Computed values

the reaction Al(CH3CH(CH2)CH3)(hfac)* → Al(CH3CH(CH2)CH3)* + hfac* on Al/Cu-terminated η2-CuAl(001) (axes b < c < a) (hfac: hexafluoroacetylacetonate) was studied in optB88-vdW//rev-vdW-DF2 (remark: this method puts whole depositions too far uphill), where its ΔrE for separately adsorbed species equals 1.23 eV.
A gain peak (mostly the Sn-H stretch of SnH bonded to three Si) in the infrared difference spectrum (after less before, reacting groups only, field normal to the surface, 20 cm-1 line width) of the step GeH4(g) → GeH3* + H* (at the two atoms of one dimer (bare Si and bare Sn)) on bare silicon (001) surface with a 2×1 reconstruction (2.4 nm² supercell) was studied in r2SCAN+rVV10 (remark: the product may have lower forms), where its harmonic frequency equals 1869 cm⁻¹.
Within r2SCAN, an In atom (neighbours O at 2.08, 2.08, 2.09, 2.20 and 2.28 Å; nearest metal Zn at 3.09 Å; 4.31 Å from the defect) at an O vacancy holding one H (charge 0; as H on metal; the missing O was bonded to 2 In and 2 Zn; nearest metals In at 2.0 Å, Zn at 2.2 Å, Zn at 2.2 Å, In at 2.2 Å and Ga at 2.7 Å) in low-density amorphous structure of InGaZnO₄ at 5.24 grams per cubic centimetre (remark: a learned potential made the glass; it may ionize in a larger cell; this form is never the stable one in HSE06) is found to have a local s spin magnetization inside the PAW sphere of 0.005 electrons, a p-orbital spin population in the atom's PAW sphere of 0.003 electrons and a d-orbital spin population in the atom's PAW sphere of 0.001 electrons.
a free-standing (001) film of 6 cation layers cut from monoclinic (P21/c) Hf0.5Zr0.5O2 (Hf and Zr in alternate planes, 2×1 cell, bare, doped with 1 Ce for Hf per 53 Å² cell, dopants in the outermost cation layer at the face with the lower vacuum level before doping) was studied in one-shot HSE06 on r2SCAN+rVV10 orbitals and geometries (remark: not checked against measurements; the k-mesh can miss a band edge), where its surface ionization energy, face with the higher undoped-film vacuum level equals 8.85 eV, its ionization energy of the face with the lower pre-doping vacuum level equals 7.74 eV, its EA of the face with the higher vacuum level before doping equals 4.34 eV, its electron affinity at the face with the lower pre-doping vacuum level equals 3.23 eV and its theoretical electronic band gap (counting any surface states) equals 4.51 eV.
The reaction Hf-O + CH3OH → Hf-OCH3 + H-O of one molecule with one Hf-O bond in HfSiO₄ glass (for one reaction site picked to give a low-energy transition state, where O joining 1 Si and 1 Hf at 164° is displaced from Hf bonded to 6 O, breaking a 2 Å bond) was studied in r2SCAN+rVV10 (remark: this method missed its lab check on reaction energies; a learned potential made the glass; other bonds change too; the search is unsure in glasses with a metal), where its ΔG_rxn (25 °C, each gas at 1 bar) equals -0.45 eV, its ΔG_rxn (400 °C, each gas at 1 bar) equals 0.28 eV and its ΔG_rxn (900 °C, each gas at 1 bar) equals 1.21 eV.
Within DD-r2SCAN, the calcium-hydrogen pair (Ca_Al–Hᵢ) in corundum (aluminum oxide) (ground-state structure at each charge state q) (remark: not checked against measurements) is found to have a minimum principal component of the elastic dipole tensor for q = 0 (positive = expansive) of 21.0 eV, a P2 (q = 0), elastic dipole tensor eigenvalue with P1 ≤ P2 ≤ P3 (positive for expansion) of 25.7 eV and a highest principal component of the elastic dipole tensor, P_max (charge state 0, positive for expansion of the host) of 29.3 eV.
Within harmonic transition-state theory on optB88-vdW//rev-vdW-DF2, the reaction CH3C(CH2)OH* → CH3C(CH)OH* + H* on Ir(100) (remark: the same calculation in rev-vdW-DF2 missed its lab check on barriers) is found to have a log10(kf/s⁻¹) at 200 °C of 9.6, a log10(kf/s⁻¹) at 300 °C of 10.2, a log10(kf/s⁻¹) at 400 °C of 10.6, a log10 of the reverse rate constant in s⁻¹ at 300 °C, per site at unit coverages of 7.2 and a log10 of the probability of reaction per surface impingement from the gas at 300 °C of 0.0.
Mg on Al's site next to interstitial H in wurtzite AlN [P63mc] (net spin 0 μB at charge 0 and 1 μB at charge -1, in a metastable form at charge -1) was studied in HISS (remark: one charge is never the lowest (negative U); one vibration describes it poorly; from an extrapolated curve; such values missed their lab check), where its dimensionless Huang–Rhys coupling constant S for the defect relaxing in charge state -1 from its charge 0 geometry equals 25.
An In atom (bonded to 5 O; 3.90 Å from the defect) at an O vacancy holding two H (charge 0; as two H on metals; the missing O was bonded to 1 In and 2 Ga; nearest metals Ga at 2.0 Å, Ga at 2.1 Å, In at 2.4 Å, In at 2.9 Å and Ga at 3.6 Å) in amorphous indium-gallium oxide (2:1 In:Ga) was studied in r2SCAN (remark: such values missed their lab check, which had only other elements; a learned potential made the glass), where its ¹¹⁵In quadrupolar coupling constant C_Q equals 165 MHz and its asymmetry parameter η of the electric field gradient tensor equals 0.77.
The reaction OH* + MeSO3H → O3SMe* + H2O (surface group's replacement) on hydroxylated anatase TiO2(001), with 4.7 terminal OH per nm² (1.28 nm² cell) was studied in rev-vdW-DF2//r2SCAN+rVV10 (remark: not checked against measurements), where its adsorption energy prior to reaction, negative for binding equals -0.94 eV, its energy change on going from the separated reactants to the separated products equals -0.38 eV, its energy of reaction from isolated reactants to adsorbed products, before any product desorbs equals -1.04 eV and its desorption energy of the volatile product equals 0.66 eV.
Within optB86b-vdW, a bilayer of GaSe-type GaInTe2 (Te-Ga-In-Te from the bottom) on GaSe-type GaInTe2 (Te-In-Ga-Te from the bottom) sliding from AbbA BccB to AbbA CaaC stacking (registry given bottom first, anions in caps) (remark: not checked against measurements; sensitive to the choice of valence shells) is found to have a shear DW energy (FK model) of 0.707 eV/nm, a tensile DW energy (FK model) of 1.147 eV/nm and a width of a tensile domain wall in the Frenkel–Kontorova model of 5.39 nm.
aqueous [Mo(C2H3O2)(H2O)5]²⁺ (octahedral, quartet, ligand bound by 1 carboxyl O; ligand, in any protonation state: acetate) was studied in B3LYP-D4/C-PCM with no outer waters, where its internuclear distance between the most positively charged H and the O bonded to it equals 0.974 Å, its zero-point energy equals 460.3 kJ/mol and its number of atoms coordinated to Mo equals 6.
the transition state of the gas-phase ligand exchange Ti(CH3)CpCl2 + Al(CH3)3 → Ti(CH3)2CpCl + Al(CH3)2Cl (step 2 of the 2-step path with 2S+1 = 1) was studied in ωB97X-D3(BJ), where its Ti-Cl internuclear distance for the bond broken in going from reactants to products equals 3.87 Å, its MBO(Ti–Cl) for the bond broken during the reaction equals 0.03, its Al-C internuclear distance for the bond broken in going from reactants to products equals 2.41 Å, its MBO(Al–C) for the bond broken during the reaction equals 0.26, its separation of the titanium and carbon atoms between which the reaction forms a bond equals 2.13 Å and its MBO(Ti–C) for the bond formed during the reaction equals 0.94.
Within optB88-vdW//rev-vdW-DF2, the reaction Pt(CH3)3(Cp)* → Pt(CH3)2(Cp)* + CH3* on Si-terminated PtSi(011) (axes b < a < c) precovered with 5.7 I per nm² (1.58 nm² surface supercell) (remark: the same calculation in rev-vdW-DF2 missed its lab check on clean surfaces' barriers; the surface itself rearranges; it binds differently on the clean surface) is found to have a transition-state destabilisation relative to the clean surface, both energies referenced to the gas (positive = less stable) of 1.09 eV.
Within r2SCAN, palladium diffusing by the vacancy mechanism in hexagonal molybdenum phosphide (MoP) [P6̄m2] (substitutional on the Mo site, paired with a Mo vacancy, chemical potentials limited by the elemental phases or spontaneous vacancy formation, competing compounds neglected) (remark: this method missed its lab check; a structure wasn't relaxed in its final electronic state; an upper bound; diffusion in real samples may be far faster) is found to have a Mo-rich activation energy for diffusion via equilibrium vacancies of 5.96 eV and a P-rich activation energy for diffusion via equilibrium vacancies of 4.55 eV.
Within RPBE//rev-vdW-DF2, SiHCl₃* → SiHCl₂* + Cl* on F-precovered, Si-terminated Mo₃Si(110) (14.8 F/nm²) (1.35 nm² surface supercell) (remark: the surface itself rearranges; the layer rearranges into a lower form than its reference; the layer has a lower arrangement that the search missed; the barrier may be too high, as the path starts above the reactants' lowest state; counts from the reactant's rearranged layer; the top may be too high, as its layer is in a higher form than the reactant's; may include a further rebuilding of the surface; a lower path may have been missed; the reactant is unbound in this method, so this means little) is found to have an intrinsic activation energy of the surface step, from the adsorbed reactant of 4.98 eV.
Within r2SCAN with HSE06 band edges, a barium-for-calcium substitution (Ba_Ca) in fluorite calcium fluoride (chemical potentials referenced to the elemental phases) (remark: not checked against measurements) is found to have a formation energy with the Fermi level at midgap of 1.01 eV and an energetically most favorable charge state, Fermi level halfway between VBM and CBM of 0.00 e.
The reaction BH3(g) → BH2* + H* (dissociative adsorption) at the two atoms of one dimer (bare C and bare C) on otherwise H-covered C(001)-2×1 (diamond) (surface cell area 1.01 nm²) was studied in r2SCAN+rVV10, where its ΔE_ZPE of adsorption, prior to reaction equals 0.03 eV and its ΔE_ZPE of the product state, referenced to the separated reactants equals 0.22 eV.
Within ωB97M-V/SMD//B3LYP-D4, the first intermediate in the aqueous cleavage of the Si-O bond of Si(OSiH3)(OH)F-OSiH3 (a cluster model of SiO2) by F⁻ with NH4⁺ (3 further explicit waters, etchant at 1 mol/L, its parts already together, associative path; at this point: adduct) is found to have a Wiberg bond index of the Si–O bond to the leaving group of 0.65, a central Si atomic charge (IAO) of 1.93 e and an intrinsic atomic orbital (IAO) charge of the departing oxygen of -1.01 e.
An O atom (bonded to 3 In and 1 Zn; 3.75 Å from the defect) at an O vacancy (charge +2; the missing O was bonded to 4 In; nearest metals In at 2.4 Å, In at 2.4 Å, In at 2.7 Å, In at 2.9 Å and Zn at 3.6 Å) in amorphous In-Zn oxide (In:Zn = 2:1) was studied in r2SCAN (remark: not checked against measurements; a learned potential made the glass; without the cell's charged background, about 0.2 eV higher per unit of positive charge; with the core hole its sign may differ), where its O 1s BE shift (initial state only) vs. mean O BE of the defect-free film equals -0.11 eV and its initial-state chemical shift of the O 1s XPS binding energy from the same atom's defect-free value equals 0.39 eV.
Within r2SCAN on r2SCAN+rVV10 geometries, a C atom (in C8H13Pt; bonded to 3 C and Pt) of the adsorbed product of the step Pt(MeCp)Me3 → Pt(MeCp)Me2* + Me* on bare Cu(111) (coverage 1.14 per nm²) (remark: the product may have lower forms) is found to have a Bader charge on C in the ground state of -0.11 e, a q_Bader(C) with the core hole (hole charge included) of -1.22 e and an extra electrons in the adsorbate's Bader volumes with the core hole relative to the ground state (overestimate of charge transfer) of 0.69.
Within transition-state theory on RPBE with r2SCAN+rVV10's prefactor, a single Mg adatom at an A step (with a square microfacet) of Au(111) (remark: the same calculation in r2SCAN+rVV10 missed its lab check on barriers; the adatom is metastable, as it's lower once it enters or rearranges the surface) is found to have an edge-diffusion jump rate per path along the base of the step at 25 °C of 420000 s⁻¹, an edge-diffusion jump rate per path along the base of the step at 100 °C of 1.1e+07 s⁻¹, an edge-diffusion jump rate per path along the base of the step at 250 °C of 4.9e+08 s⁻¹ and an edge-diffusion jump rate per path along the base of the step at 400 °C of 3.9e+09 s⁻¹.
Within LC-ωPBE-D3(BJ)/SMD//B3LYP-D4, the wet-etch step in which HF in water breaks the Ta-O bond of the Ta₂O₅ cluster model TaO(OH)₂-OTaO(OH)₂ (1 M etchant, 2 more waters treated explicitly, bond from the metal to the incoming group forms first) (remark: this method missed its lab check; in ωB97M-V/SMD it lies below a neighboring minimum, so is no barrier from that side; includes the metal's uptake of water; the metal may hold too few waters; forms with a further bridge, which can be much lower, were left out) is found to have a free energy of TS1 (Ta–F formation with H transfer) relative to the isolated reactants at 25 °C of -39.0 kJ/mol.
Within a mean-field microkinetic model on rev-vdW-DF2 (worse than guessing on published processes), thermal NiCp(NO)/O₂ ALD of Ni on Ni(111) (doses: 10 Pa for 2 s then 100 Pa for 10 s, with 5 s purges) (remark: this model missed its lab check; the growth of metal is probably false, as such processes give oxides; may miss an oxide, with no Hubbard U; the model has no sink for the precursor's carbon, so any that stays limits growth; saturation is unsure, as dense layers rebuild the surface; no growth of Ni, with solid NiO favoured; that may be false, as this functional puts deposition too far uphill) is found to have a net areal density of Ni atoms added per cycle at 100 °C of 0.00 atoms/nm².